Calculated properties

Crystal	System	Theory	Remark	Result
Ge + Br system (two neutral atoms in free space)	lowest electronic state found, relative to the separate atoms	scalar-relativistic r²SCAN	not checked against measurements	pair interaction energy at an interatomic distance of 1.2 Å 52.42 eV; pair interaction energy at an interatomic distance of 1.3 Å 33.52 eV; pair interaction energy at an interatomic distance of 1.4 Å 20.74 eV; pair interaction energy at an interatomic distance of 1.5 Å 12.09 eV; pair interaction energy at an interatomic distance of 1.6 Å 6.278 eV; pair interaction energy at an interatomic distance of 1.8 Å -0.137 eV
uncovered (111) face of copper	surface Cu atom (bonded to H and 9 Cu, and to Si of the adsorbate; level with the adsorbate-free surface's top heavy atom; one of 3 alike) beside intact adsorbed Si3H8, coverage 1.14 per nm²	PBEsol ΔSCF on r²SCAN+rVV10 geometries	its lab check passed, but had no case like this; partly dissociated, with a bond stretched by over 18%	binding energy E$_{b}$ of the copper 2p3/2 level with respect to the Fermi energy after calibration to one experimental line 933.26 eV; Cu 2p3/2 relative binding energy (substrate line set to zero) 0.44 eV
clean (0001) facet of Ru	reaction Ru(tmm)(CO)3 → Ru(tmm)(CO)2* + CO* (Ru(tmm)(CO)3 = tricarbonyl(trimethylenemethane)ruthenium) at a full inhibitor layer of HCOOH (bound by HCOOH → CHO2* + ½ H2; 7.6 per nm²), less one molecule per cell,, 1.57 nm² cell	rev-vdW-DF2//r²SCAN+rVV10	not checked against measurements; the inhibitors move aside, over an unknown barrier; the top may be a constrained point on the way into the layer	E$_{TS}$ − E(separated reactants) 0.08 eV; transition-state energy difference between the inhibited and uninhibited surfaces (inhibited − uninhibited, each at its best site) 3.42 eV
H_i near the a-HfO$_{2}$/a-SiO$_{2}$ interface	5.5 Å into the amorphous HfO2 from interface 2, bonded to 1 O at charge +2, bonded to 3 Hf at charge -1	TASK	one site in one model; the same calculation in HSE06 missed its lab check	+1/-1 trap level above the valence band edge of amorphous HfO$_{2}$ 3.44 eV